DFT results

We ran r2SCAN meta-GGA on Ni_i in nickel monosilicide (space group Pnma) (remark: not checked against measurements) and found that its migration volume (along b) is 0.4 Å³, its Vineyard attempt frequency (along b) is 55 THz and its magnitude of the saddle's imaginary frequency (along b) is 2.7 THz.
We ran HSE06 ΔSCF on r2SCAN geometries on a nearest-neighbor v_O–Mg_In pair in bixbyite indium oxide (charge +1, on the In site with 6 O at 2.13 to 2.23 Å, atom: In with 5 O at 2.09 to 2.15 Å, 2.4 Å from the defect) (remark: such values missed their lab check, which had only other elements) and found that its core-level In 3d binding-energy shift (relative to the same site in the perfect crystal) is 0.88 eV and its core-level In 3d binding-energy shift (relative to the mean over In's sites in the perfect crystal) is 0.83 eV.
We ran rev-vdW-DF2//r2SCAN+rVV10 on tetrakis(dimethylamido)hafnium adsorbed on a full inhibitor layer of (diethylamino)trimethylsilane (bound by SiMe3(NEt2) + H* → SiC3H9* + C4H11N; 2.5 per nm²) on amorphous HfO2 with 6.7 OH/nm² (1.19 nm² supercell) (remark: not checked against measurements; one patch of a glass that a learned potential made) and found that its molecular adsorption energy (negative if bound) is -0.72 eV.
We ran DD-PBE0 on interstitial hydrogen in amorphous indium gallium zinc oxide (In:Ga:Zn = 1:2:1) (structure 6, 171 atoms per cell, E_F = E_C, μ = ½E(H2)) (remark: a learned potential made the glass; not checked against measurements; includes a lasting rearrangement of the glass) and found that its formation energy at the most stable site (charge -1, as a hydroxyl beside two trapped electrons) is -0.37 eV.